Compound; Space group; Theory; Result
ThY2SiON4; Cmc21; r2SCAN; theoretical E_gap 2.21 eV
CaCo3V4O12; P1; r²SCAN+U; "rigidity modulus 102 GPa; Young's modulus (Y) 264 GPa"